tetragonal Ba4 P1 Sn1 in P4/mmm, neutral phosphorus monovacancy (V_P), 24-atom cell, from the pure elements; r2SCAN; defect formation energy 3.60 eV
hexagonal C2 In1 Si1 Zr4 in P-6m2, (11-20) surface, 8.3 Å film; PBEsol; surface energy 2.11 J/m^2